Simulation summary

barium germanide (BaGe₂) in P3̄m1, No. 164 (cell parameters taken from BaSi₂) was studied in HISS (remark: without LO-TO splitting), where its highest optical phonon frequency at Γ equals 267 cm⁻¹. Ag₂HgGeSe₄ in I4̄2m, No. 121 was studied in optB88-vdW (remark: doubtful: it includes the strain energy of another functional's geometry), where its E_form equals -0.02 eV/atom.